First-principles data

formula & space group & system & functional & remark & result & experimental value \\
\hline
molybdenum oxide Mo$_{5}$O$_{12}$ & R$\bar{3}$c, No. 167 & - & r²SCAN+U & - & density 3.47 g cm⁻³; energy above the convex hull of competing phases 4 meV/atom & - \\
KBaCa$_{3}$Co$_{8}$GaGe$_{7}$ & I4mm, No. 107 & - & r²SCAN+rVV10 & - & E$_{f}$ -0.32 eV per atom & - \\
strontium carbide Sr$_{2}$C$_{3}$ & C2/m, No. 12 & (010) facet & r²SCAN+rVV10 & - & surface energy per unit area 0.74 J m-2 & - \\
(SF$_{6}$)(F$_{2}$) & C2/c, No. 15 & - & r²SCAN+rVV10 & - & mean atomic volume 12.5 Å³ per atom & - \\
Ba2NiHfO6 & P-3m1 & - & r²SCAN+U & - & density 6.67 g cm⁻³; energy above the convex hull of competing phases 168 meV/atom & - \\
CaY$_{2}$PN$_{4}$F & I4/mcm, No. 140 & - & r²SCAN & - & mean atomic volume 12.1 Å³ per atom & - \\
MgBeSi$_{2}$C$_{3}$ & P6$_{3}$/mmc, No. 194 & - & DD-r²SCANH & - & calculated energy band gap 2.67 eV & - \\
Sr11InSb9 & Iba2 & - & r²SCAN+rVV10 & - & bulk modulus B 35 GPa & - \\
lutetium hafnium nitride Lu$_{2}$Hf$_{2}$N & P$\bar{3}$m1, No. 164 & - & r²SCAN & the magnetic order is undecided & net magnetic moment μ 0.21 μB per atom & - \\
Mg$_{3}$Ta$_{4}$O$_{12}$F$_{2}$ & C2/c, No. 15 & - & r²SCAN & - & E$_{f}$ -3.23 eV per atom & - \\
calcium dysprosium oxide Ca$_{3}$Dy$_{2}$O$_{6}$ & C2/m, No. 12 & (10$\bar{1}$) facet & r²SCAN & 4f levels left out & ionization energy 4.63 eV & - \\
lead zinc telluride PbZn$_{26}$Te$_{27}$ & F$\bar{4}$3m, No. 216 & - & HSE06 & - & calculated SOC-corrected band gap 1.27 eV & - \\
TiO$_{2}$-II & - & - & r²SCAN+rVV10 & - & shear modulus G 96 GPa; modulus of elasticity in tension 253 GPa & TiO2 (phase not stated): shear modulus 112 GPa (298 K, isotropic average from single-crystal elastic constants), Young's modulus 283 GPa (298 K, isotropic average from single-crystal elastic constants) \\
ordered CuAlSe$_{0.5}$S$_{1.5}$ & C2, No. 5 & - & r²SCAN & - & bulk modulus B 84 GPa & - \\
cesium rhodium aluminum telluride CsRh$_{10}$Al$_{8}$Te$_{2}$ & P4/mmm, No. 123 & - & PBEsol & - & density 7.86 g cm⁻³; energy above the convex hull of competing phases 11 meV/atom; electronic density of states at the Fermi level N(E$_{F}$) 0.33 per eV per atom & - \\
Mg2Ti5N8 & C2/m & - & r²SCAN & - & mean atomic volume 10.2 Å³ per atom & - \\
SiP$_{2}$O$_{7}$ & P6$_{3}$/m, No. 176 & - & r²SCAN+rVV10 & - & density 2.94 g cm⁻³; energy above the convex hull of competing phases 13 meV/atom; atomization energy per atom 5.70 eV per atom & SiP2O7 (AIII, monoclinic, P21/c): density 3.046 g/cm³ (single crystal, X-ray density, X-ray diffraction) \\
LaPd$_{5}$ intermetallic & P6/mmm, No. 191 & (11$\bar{2}$0) facet & r²SCAN & - & surface energy per unit area 1.41 J m-2 & - \\
KMn$_{2}$Fe$_{8}$GaAs$_{4}$ & P4/m, No. 83 & - & r²SCAN & - & shear modulus G 49 GPa; modulus of elasticity in tension 124 GPa & - \\
hafnium zirconium germanide HfZrGe & P4/mbm, No. 127 & - & r²SCAN & - & shear modulus G 95 GPa; modulus of elasticity in tension 231 GPa & - \\
niobium thallium carbide Nb$_{4}$Tl$_{2}$C$_{3}$ & P$\bar{3}$m1, No. 164 & (0001) facet & r²SCAN+rVV10 & - & WF 4.36 eV & - \\
Mg3WN4 & Pm & (010) surface & band alignment in G0W0 (on r²SCAN's bands) & a learned potential puts a cut that couldn't be used 0.30 J/m² lower & G₀W₀ ionization energy (IE) of the lowest-energy facet 6.62 eV; G0W0 electron affinity 1.85 eV & - \\
TcTa2B2 & No. 59 & (001) surface plane & RPBE & - & nitrogen adsorption energy calculated with the RPBE functional -1.10 eV & - \\
LiGdHg$_{7}$Zn$_{7}$Se$_{8}$S$_{8}$ & Cm, No. 8 & - & r²SCAN+rVV10 & the magnetic order is undecided & energy by which FM order is favored over the best competing order 0.0 meV per magnetic atom & - \\
Ga$_{2}$ZrSe$_{2}$S$_{2}$ & R3m, No. 160 & - & r²SCAN & - & bulk modulus B 25 GPa & - \\
KU$_{2}$Pt$_{4}$ intermetallic & Immm, No. 71 & - & r²SCAN & - & mean atomic volume 23.1 Å³ per atom & - \\
LiBaSrMg$_{2}$AlN$_{4}$ & P2$_{1}$/m, No. 11 & (12$\bar{1}$) facet & r²SCAN & - & surface energy per unit area 0.72 J m-2 & - \\
(HCl)(PF$_{5}$)$_{7}$ & Amm2, No. 38 & - & r²SCAN+rVV10 & - & bulk modulus B 12 GPa & - \\
cesium aluminum telluride CsAlTe$_{2}$ & I$\bar{4}$2d, No. 122 & - & r²SCAN+rVV10 & - & calculated energy band gap 2.69 eV & - \\
lead iodide PbI$_{2}$ & I4$_{1}$/amd, No. 141 & - & derived from a search for surface states (r²SCAN+rVV10) & may differ on a face or cut of like energy & bulk bandgap retention at the surface with a semilocal functional 99 % & - \\
lutetium cobalt germanide Lu$_{5}$Co$_{4}$Ge$_{10}$ & P4/mbm, No. 127 & - & r²SCAN & - & density 9.46 g cm⁻³; energy above the convex hull of competing phases -21 meV/atom; atomization energy per atom 4.76 eV per atom; electronic density of states at the Fermi level N(E$_{F}$) 0.43 per eV per atom & - \\
nickel indium carbide Ni$_{3}$InC & Pm$\bar{3}$m, No. 221 & - & r²SCAN & - & shear modulus G 74 GPa; modulus of elasticity in tension 197 GPa & - \\